First-principles data

1. Ag2Pd3Se6 [C2/m, #12]: r2SCAN ε1 at 633 nm -8.2, imaginary part of the dielectric function at 633 nm 18